DFT results

Ca–Cr pair (neutral atoms, isolated), lowest electronic state found, unrestricted calculation / scalar-relativistic r²SCAN (remark: spin-contaminated, so the true ground state's may differ) / number of spin-up minus spin-down electrons with the atoms 1.1 Å apart: 0.00 / number of spin-up minus spin-down electrons with the atoms 1.2 Å apart: 0.00 / number of spin-up minus spin-down electrons with the atoms 1.3 Å apart: 0.00 / number of spin-up minus spin-down electrons with the atoms 1.4 Å apart: 0.00 / number of spin-up minus spin-down electrons with the atoms 1.5 Å apart: 0.00 / number of spin-up minus spin-down electrons with the atoms 1.8 Å apart: 4